Simulation summary

| formula | space group | functional | result |
|---|---|---|---|
| GdTe3 | Cmcm | r2SCAN+rVV10 | elongation of the equilibrium crystal shape 1.05; flatness of the crystal's equilibrium form 2.87; area fraction of the dominant facet family in the Wulff shape 54 %; area-averaged γ of the equilibrium crystal shape (ECS) 0.36 J m-2; formation energy of a 5 nm nanoparticle -0.986 eV/atom; equilibrium morphology sphericity 0.77 |
| Sr3Bi5 intermetallic | Fdd2 | DFT-r2SCAN | elongation of the equilibrium crystal shape 1.06; flatness of the crystal's equilibrium form 1.127; area fraction of the dominant facet family in the Wulff shape 20 %; area-averaged γ of the equilibrium crystal shape (ECS) 0.39 J m-2; formation energy of a 5 nm nanoparticle -0.643 eV/atom; equilibrium morphology sphericity 0.95 |
| zirconium silicide Zr8Si | I4/mmm | DFT-r2SCAN | elongation of the equilibrium crystal shape 1.03; flatness of the crystal's equilibrium form 1; area fraction of the dominant facet family in the Wulff shape 31 %; area-averaged γ of the equilibrium crystal shape (ECS) 1.66 J m-2; formation energy of a 5 nm nanoparticle 0.147 eV/atom; equilibrium morphology sphericity 0.95 |
| Cs2PtC2 | P-3m1 | DFT-r2SCAN | elongation of the equilibrium crystal shape 4.16; flatness of the crystal's equilibrium form 1; area fraction of the dominant facet family in the Wulff shape 85 %; area-averaged γ of the equilibrium crystal shape (ECS) 0.307 J m-2; formation energy of a 5 nm nanoparticle -0.086 eV/atom; equilibrium morphology sphericity 0.74 |
| C1 Sb1 Zr3 | Cmcm | DFT-r2SCAN | elongation of the equilibrium crystal shape 1.18; flatness of the crystal's equilibrium form 1.176; area fraction of the dominant facet family in the Wulff shape 38 %; area-averaged γ of the equilibrium crystal shape (ECS) 1.62 J m-2; formation energy of a 5 nm nanoparticle -0.653 eV/atom; equilibrium morphology sphericity 0.92 |
| Sc4GeSe3 | I4/mmm | r2SCAN+rVV10 | elongation of the equilibrium crystal shape 1.05; flatness of the crystal's equilibrium form 1; area-averaged γ of the equilibrium crystal shape (ECS) 0.80 J m-2; formation energy of a 5 nm nanoparticle -1.541 eV/atom; equilibrium morphology sphericity 0.82 |
| Fe2Ga3 intermetallic | P-3m1 | DFT-r2SCAN | elongation of the equilibrium crystal shape 1.1; flatness of the crystal's equilibrium form 1; area fraction of the dominant facet family in the Wulff shape 31 %; area-averaged γ of the equilibrium crystal shape (ECS) 1.39 J m-2; formation energy of a 5 nm nanoparticle 0.058 eV/atom; equilibrium morphology sphericity 0.96 |
| strontium lutetium bismuth oxide Sr2LuBiO6 | P2_1/c | r2SCAN+rVV10 | elongation of the equilibrium crystal shape 1.02; flatness of the crystal's equilibrium form 1.03; area fraction of the dominant facet family in the Wulff shape 25 %; area-averaged γ of the equilibrium crystal shape (ECS) 1.42 J m-2; formation energy of a 5 nm nanoparticle -2.583 eV/atom; equilibrium morphology sphericity 0.94 |
| Cu2 S1 Si1 Te2 | Imm2 | r2SCAN+rVV10 | elongation of the equilibrium crystal shape 1.15; flatness of the crystal's equilibrium form 1.225; area fraction of the dominant facet family in the Wulff shape 47 %; area-averaged γ of the equilibrium crystal shape (ECS) 0.34 J m-2; formation energy of a 5 nm nanoparticle -0.104 eV/atom; equilibrium morphology sphericity 0.87 |
| TbCoSi | P4/nmm | DFT-r2SCAN | elongation of the equilibrium crystal shape 1; flatness of the crystal's equilibrium form 2.107; area fraction of the dominant facet family in the Wulff shape 49 %; area-averaged γ of the equilibrium crystal shape (ECS) 1.19 J m-2; formation energy of a 5 nm nanoparticle -0.535 eV/atom; equilibrium morphology sphericity 0.83 |
| Ta5Al3B | P63/mcm | DFT-r2SCAN | elongation of the equilibrium crystal shape 1.14; flatness of the crystal's equilibrium form 1; area fraction of the dominant facet family in the Wulff shape 47 %; area-averaged γ of the equilibrium crystal shape (ECS) 2.565 J m-2; formation energy of a 5 nm nanoparticle -0.133 eV/atom; equilibrium morphology sphericity 0.95 |
| ThNiSi | I41md | DFT-r2SCAN | elongation of the equilibrium crystal shape 1.1; flatness of the crystal's equilibrium form 1; area-averaged γ of the equilibrium crystal shape (ECS) 1.513 J m-2; formation energy of a 5 nm nanoparticle -0.598 eV/atom; equilibrium morphology sphericity 0.94 |
| Hg5Te4S | R3m | r2SCAN+rVV10 | elongation of the equilibrium crystal shape 1.1; flatness of the crystal's equilibrium form 1; area fraction of the dominant facet family in the Wulff shape 54 %; area-averaged γ of the equilibrium crystal shape (ECS) 0.24 J m-2; formation energy of a 5 nm nanoparticle -0.078 eV/atom; equilibrium morphology sphericity 0.90 |
| strontium yttrium fluoride SrYF5 | C2/c | r2SCAN+rVV10 | elongation of the equilibrium crystal shape 1.13; flatness of the crystal's equilibrium form 1.06; area fraction of the dominant facet family in the Wulff shape 22 %; area-averaged γ of the equilibrium crystal shape (ECS) 0.764 J m-2; formation energy of a 5 nm nanoparticle -4.355 eV/atom; equilibrium morphology sphericity 0.93 |
| HfSn2 | P6222 | r2SCAN+rVV10 | elongation of the equilibrium crystal shape 1.12; flatness of the crystal's equilibrium form 1; area fraction of the dominant facet family in the Wulff shape 44 %; area-averaged γ of the equilibrium crystal shape (ECS) 1.379 J m-2; formation energy of a 5 nm nanoparticle -0.090 eV/atom; equilibrium morphology sphericity 0.97 |
| Au2Sn3 intermetallic | Pnma | r2SCAN+rVV10 | elongation of the equilibrium crystal shape 1.08; flatness of the crystal's equilibrium form 1.07; area fraction of the dominant facet family in the Wulff shape 20 %; area-averaged γ of the equilibrium crystal shape (ECS) 0.89 J m-2; formation energy of a 5 nm nanoparticle 0.040 eV/atom; equilibrium morphology sphericity 0.97 |
| Y2ZrN3 | P-3m1 | DFT-r2SCAN | elongation of the equilibrium crystal shape 1.01; flatness of the crystal's equilibrium form 1; area fraction of the dominant facet family in the Wulff shape 100 %; area-averaged γ of the equilibrium crystal shape (ECS) 1.274 J m-2; formation energy of a 5 nm nanoparticle -1.808 eV/atom; equilibrium morphology sphericity 0.81 |
| yttrium bismuth oxide Y2BiO2 | I4/mmm | r2SCAN+rVV10 | elongation of the equilibrium crystal shape 1; flatness of the crystal's equilibrium form 1.053; area fraction of the dominant facet family in the Wulff shape 38 %; area-averaged γ of the equilibrium crystal shape (ECS) 1.04 J m-2; formation energy of a 5 nm nanoparticle -2.821 eV/atom; equilibrium morphology sphericity 0.92 |
| Ho5CoSb2 | Pnma | r2SCAN+rVV10 | elongation of the equilibrium crystal shape 1.08; flatness of the crystal's equilibrium form 1.142; area-averaged γ of the equilibrium crystal shape (ECS) 1.20 J m-2; formation energy of a 5 nm nanoparticle -0.566 eV/atom; equilibrium morphology sphericity 0.95 |
| strontium calcium copper germanide SrCaCuGe3 | Fmmm | r2SCAN+rVV10 | elongation of the equilibrium crystal shape 1.01; flatness of the crystal's equilibrium form 1.01; area-averaged γ of the equilibrium crystal shape (ECS) 1.033 J m-2; formation energy of a 5 nm nanoparticle -0.431 eV/atom; equilibrium morphology sphericity 0.94 |
| monoclinic Nb12O29 | - | DFT-r2SCAN | elongation of the equilibrium crystal shape 1.13; flatness of the crystal's equilibrium form 1.46; area fraction of the dominant facet family in the Wulff shape 41.5 %; area-averaged γ of the equilibrium crystal shape (ECS) 0.77 J m-2; formation energy of a 5 nm nanoparticle -2.783 eV/atom; equilibrium morphology sphericity 0.82 |
| yttrium osmium boride YOsB2 | Pnma | DFT-r2SCAN | elongation of the equilibrium crystal shape 1.02; flatness of the crystal's equilibrium form 1.134; area fraction of the dominant facet family in the Wulff shape 22 %; area-averaged γ of the equilibrium crystal shape (ECS) 2.07 J m-2; formation energy of a 5 nm nanoparticle -0.419 eV/atom; equilibrium morphology sphericity 0.95 |
| rubidium superoxide | Immm | DFT-r2SCAN | elongation of the equilibrium crystal shape 1.11; flatness of the crystal's equilibrium form 1.03; area fraction of the dominant facet family in the Wulff shape 65 %; area-averaged γ of the equilibrium crystal shape (ECS) 0.15 J m-2; formation energy of a 5 nm nanoparticle -0.911 eV/atom; equilibrium morphology sphericity 0.80 |
| ZrNiAu intermetallic | I4mm | DFT-r2SCAN | elongation of the equilibrium crystal shape 1.2; flatness of the crystal's equilibrium form 1; area fraction of the dominant facet family in the Wulff shape 42 %; area-averaged γ of the equilibrium crystal shape (ECS) 1.72 J m-2; formation energy of a 5 nm nanoparticle -0.293 eV/atom; equilibrium morphology sphericity 0.92 |